two-layer stack of MgCl2 atop ZrS2 in the antiparallel registry lying halfway between AbC AcB and AbC BaC, registry given bottom first, anions in caps, strained to a shared lattice constant a / r2SCAN+rVV10 (remark: not checked against measurements) / energy relative to AbC AcB stacking 14.39 meV per unit cell / interlayer spacing between the facing atomic planes 3.207 Å / electrostatic potential step (vacuum above minus below) 81.7 mV
bilayer of HfSSe (S-Hf-Se from the bottom) on HfSe2 in AbC BaC stacking, registry given bottom first, anions in caps, strained to a shared lattice constant a / rev-vdW-DF2 (remark: not checked against measurements; sensitive to the choice of valence shells) / energy relative to AbC AcB stacking -1.33 meV per unit cell / interlayer spacing between the facing atomic planes 3.074 Å
bilayer of ZrSSe (Se-Zr-S from the bottom) on ZrSSe (S-Zr-Se from the bottom) midway between AbC AcB and AbC BaC stacking, stacking listed bottom to top, anions in uppercase / LDA (remark: not checked against measurements) / energy relative to AbC AcB stacking 14.14 meV per unit cell / interlayer spacing between the facing atomic planes 3.014 Å
bilayer MgBr2 in the antiparallel AbC CbA configuration, stacking listed bottom to top, anions in uppercase / LDA (remark: not checked against measurements) / energy relative to AbC AcB stacking 41.39 meV per unit cell / interlayer spacing between the facing atomic planes 3.756 Å
bilayer MgCl2 in the antiparallel AbC CbA configuration, stacking listed bottom to top, anions in uppercase / r2SCAN+rVV10 (remark: not checked against measurements) / energy relative to AbC AcB stacking 45.50 meV per unit cell / interlayer spacing between the facing atomic planes 3.672 Å
PtSSe(Se-Pt-S)/SnS2, halfway between AbC AcB and AbC BaC, PtSSe on top and its atoms listed from the bottom, registry given bottom first, anions in caps, strained to a shared lattice constant a / optB86b-vdW (remark: not checked against measurements; sensitive to the choice of valence shells) / energy relative to AbC AcB stacking 22.39 meV per unit cell / interlayer spacing between the facing atomic planes 3.127 Å
a bilayer of SnSSe (Se-Sn-S from the bottom) on PtSe2 midway between AbC AcB and AbC BaC stacking, sites lettered from the bottom, anions in capitals, strained to a common lattice / HSE06-D3(BJ) on r2SCAN+rVV10 geometries (remark: not checked against measurements; sensitive to the layer spacing, which this method didn't relax) / energy relative to AbC AcB stacking 26.68 meV per unit cell
PtSSe(S-Pt-Se)/PtSe2, halfway between AbC AcB and AbC BaC, PtSSe on top and its atoms listed from the bottom, registry given bottom first, anions in caps, strained to a shared lattice constant a / r2SCAN+rVV10 (remark: not checked against measurements) / energy relative to AbC AcB stacking 20.63 meV per unit cell / interlayer spacing between the facing atomic planes 3.037 Å / electrostatic potential step (vacuum above minus below) 539.8 mV
antiparallel bilayer of CdI2-type ZnCl2 in AbC CbA stacking, stacking listed bottom to top, anions in uppercase / HSE06-D3(BJ) on r2SCAN+rVV10 geometries (remark: not checked against measurements; sensitive to the layer spacing, which this method didn't relax) / energy relative to AbC AcB stacking 50.81 meV per unit cell
HfSSe (S-Hf-Se from the bottom) on SnS2 at an upper-layer sliding of 5/6 of the long cell diagonal from AbC CbA stacking, site labels read bottom to top with capitals for anions, layers strained to one common lattice, AbC AcB stacking at 1/3 / r2SCAN+rVV10 (remark: not checked against measurements) / energy relative to AbC AcB stacking 36.15 meV per unit cell / interlayer spacing between the facing atomic planes 3.409 Å / electrostatic potential step (vacuum above minus below) -80.7 mV
bilayer of BiTeBr (Te-Bi-Br from the bottom) with its upper layer shifted 7/12 of the cell's long diagonal from AbC CbA stacking, sites lettered from the bottom, anions in capitals, AbC AcB is at 1/3 / r2SCAN+rVV10 (remark: not checked against measurements) / energy relative to AbC AcB stacking 7.71 meV per unit cell / interlayer spacing between the facing atomic planes 3.239 Å / electrostatic potential step (vacuum above minus below) -1580.9 mV